Computed values

We ran DFT-r2SCAN on a C-on-O substitution in monoclinic hafnium(IV) oxide (space group P2$_{1}$/c, #14) (charge +4, at a 3-fold site of O, C1 symmetry, atom: the defect's C, with 2 O and 2 Hf as neighbours) and found that its largest wavenumber from the one-atom partial Hessian (rest of the lattice frozen) is 1081 cm⁻¹, its ν̃_E (intermediate-stiffness axis, all other atoms fixed) is 989 cm⁻¹ and its Einstein-oscillator wavenumber ν̃_E for one atom vibrating along its axis of smallest force constant in an otherwise rigid lattice is 519 cm⁻¹.
When a vacancy of Si next to interstitial O in β-Si3N4 (space group P63/m) (charge -3, Cs symmetry, atom: the defect's O, with 1 N as neighbours) is calculated with PBEsol at r2SCAN's lattice (remark: the defect has a further local mode, which wasn't calculated), the largest wavenumber from the one-atom partial Hessian (rest of the lattice frozen) is 793 cm⁻¹.
When a substitutional Mg impurity in diamond cubic elemental silicon (charge 0, C3v but nearly Td symmetry, atom: the defect's Mg, with 4 Si as neighbours) is calculated with PBEsol at r2SCAN's lattice, the highest single-atom vibrational wavenumber in a 64-site cell with one k-point and all other atoms frozen is 289 cm⁻¹.
We ran RPBE at r2SCAN's lattice on a F interstitial in quartz (silicon(IV) oxide) (space group P3$_{2}$21, #154) (charge -1, C1 symmetry, atom: the defect's F, with 1 Si as neighbours) and found that its largest wavenumber from the one-atom partial Hessian (rest of the lattice frozen) is 521 cm⁻¹.
When Cl on C's site next to N on C's site in 4H-SiC (space group P63mc) (4H polytype, charge 0, C1 symmetry, atom: the defect's N, with 3 Si as neighbours) is calculated with DFT-r2SCAN (remark: the structure may be metastable in r2SCAN), the largest wavenumber from the one-atom partial Hessian (rest of the lattice frozen) is 794 cm⁻¹, the ν̃_E (intermediate-stiffness axis, all other atoms fixed) is 786 cm⁻¹ and the Einstein-oscillator wavenumber ν̃_E for one atom vibrating along its axis of smallest force constant in an otherwise rigid lattice is 361 cm⁻¹.
We ran DFT-r2SCAN on the complex formed by a N-on-O substitution and a Hf-on-Y substitution in cubic yttrium sesquioxide (space group Ia$\bar{3}$, #206) (charge +1, C1 symmetry, atom: the defect's N, with 1 Hf, 3 Y and 2 O as neighbours) and found that its largest wavenumber from the one-atom partial Hessian (rest of the lattice frozen) is 565 cm⁻¹, its ν̃_E (intermediate-stiffness axis, all other atoms fixed) is 355 cm⁻¹ and its Einstein-oscillator wavenumber ν̃_E for one atom vibrating along its axis of smallest force constant in an otherwise rigid lattice is 347 cm⁻¹.
When the complex formed by an O self-interstitial and a H interstitial in sapphire (aluminum(III) oxide) (charge +1, C1 symmetry, atom: the defect's H, with 1 O as neighbours) is calculated with DFT-r2SCAN, the largest wavenumber from the one-atom partial Hessian (rest of the lattice frozen) is 2116 cm⁻¹, the ν̃_E (intermediate-stiffness axis, all other atoms fixed) is 1559 cm⁻¹ and the Einstein-oscillator wavenumber ν̃_E for one atom vibrating along its axis of smallest force constant in an otherwise rigid lattice is 1175 cm⁻¹.
We ran DFT-r2SCAN on a F-on-O substitution in sinoite (disilicon dinitride oxide) (charge -1, C1 symmetry, atom: the defect's F, with 1 Si as neighbours) and found that its largest wavenumber from the one-atom partial Hessian (rest of the lattice frozen) is 459 cm⁻¹, its ν̃_E (intermediate-stiffness axis, all other atoms fixed) is 281 cm⁻¹ and its Einstein-oscillator wavenumber ν̃_E for one atom vibrating along its axis of smallest force constant in an otherwise rigid lattice is 208 cm⁻¹.
We ran DFT-r2SCAN on the complex formed by a Ta-on-Zr substitution and a C-on-O substitution in monoclinic zirconium(IV) oxide (charge -1, at a 4-fold site of O, C1 symmetry, atom: the defect's C, with 1 Ta, 3 Zr and 3 O as neighbours) and found that its largest wavenumber from the one-atom partial Hessian (rest of the lattice frozen) is 831 cm⁻¹, its ν̃_E (intermediate-stiffness axis, all other atoms fixed) is 620 cm⁻¹ and its Einstein-oscillator wavenumber ν̃_E for one atom vibrating along its axis of smallest force constant in an otherwise rigid lattice is 575 cm⁻¹.